Calculated properties

DFT-LDA run on Hf2Pd3Ag (space group P4mm, no. 99) finished: computed bandgap energy = 0.00 eV
HSE06 hybrid DFT run on ZnWO4 (space group P2/c), -1% biaxial strain in the (010) plane finished: longest O–X distance (X = first-shell neighbor) = 2.131 Å, out-of-plane strain ε⊥ for the (010) orientation = 1.119 %
DFT (PBEsol) run on Sr3TiFe2O9 (space group P4/mmm, no. 123), +0.8% uniaxial strain parallel to [110] finished: density of electronic states g(E) within roughly 0.4 eV on either side of the Fermi level = 0.204 states/eV per atom, spin polarization ratio near the Fermi energy = -33.20 %, maximum local spin moment = 2.671 μB, strain energy Es = 0.539 meV atom⁻¹, uniaxial stress σ (positive in tension) = 2.133 GPa
r²SCAN+D3(BJ) run on Zr4S4Se3Te (space group P3m1) finished: average volume per atom = 24.7 Å³ per atom
SOGGA11 run on ZnMn2CrO6 (space group R3, no. 146), +1.5% (0001) biaxial strain finished: maximum local spin moment = 3.150 μB
AM05 run on LaY3As4 (space group Cmmm) finished: density of electronic states g(E) within roughly 0.2 eV on either side of the Fermi level = 0.114 states/eV per atom
HSE06 hybrid DFT run on VAu3 (space group P63/mmc, no. 194) (remark: not the ground state) finished: density of electronic states g(E) within roughly 0.2 eV on either side of the Fermi level = 0.464 states/eV per atom, spin polarization ratio near the Fermi energy = 28.01 %, maximum local spin moment = 2.869 μB
GFN1-xTB (tight binding) run on GeSi8C (space group R3m) finished: average volume per atom = 20.0 Å³ per atom